Simulation summary

formula, symmetry, functional, result
ThCd₃, P6₃/mmc, r2SCAN, Fermi-level density of states 0.46 per eV per atom
silver hexafluorogermanate, P2₁/c, HSE06, calculated minimum vertical gap between the valence and conduction bands 3.99 eV; calculated SOC-corrected band gap 3.85 eV; calculated minimum vertical band gap in the presence of SOC 3.85 eV
InTaSe4, C2/m, r2SCAN+rVV10, Ta–Se nearest-neighbor distance 2.59 Å; In–Se nearest-neighbor distance 2.67 Å
MnAu2Zn5, I4/mmm, r2SCAN, logarithmic volume derivative of the magnetic moment 0.75; bulk modulus 106 GPa
PoO(SeO3), Ima2, r2SCAN, ΔE(VB1–VB2) 0.06 eV
Pt₆GaAl, P4/mmm, r2SCAN, ωp 4.41 eV; r.m.s. Fermi speed 4.02 ×10⁵ m/s; resistivity–mean free path product (ρλ) 10.7 ×10⁻¹⁶ Ω m²; minimum plasma frequency 4.33 eV; ħω_p (max) 4.44 eV; ρλ along the most favorable axis 10.6 ×10⁻¹⁶ Ω m²
Na₃Ca₂TcO₆, C2/m, r2SCAN, energy above the hull (EAH) 1 meV/atom; cohesive energy per atom 4.82 eV/atom; volumetric mass density 3.79 g/cm^3
NiPd₃Ga₄, R3, r2SCAN, perceptual lightness L* 81; CIE a* -1; CIELAB b* 6; CIELAB chroma C* 6